| Crystal | Symmetry | Case | Method | Remark | Result |
|---|---|---|---|---|---|
| CuBO<sub>2</sub> | I-42d | - | HISS | - | calculated minimum vertical band gap 4.166 eV |
| AgCl6Li2Tl | R3 | - | TASK | - | calculated largest E<sub>g</sub> near the Fermi energy 3.676 eV; calculated HOMO-LUMO gap 1.957 eV |
| Hf<sub>3</sub>ZrS<sub>8</sub> | R-3m | atomically thin sheet, 2L | DFT-LDA | - | electron affinity χ 5.55 eV |
| YPdAuIn | F-43m | neutral yttrium-on-indium antisite, 32-atom supercell, referenced to the pure elements | HSE | doubtful: it includes the strain energy of another functional's geometry | energy of formation -0.15 eV |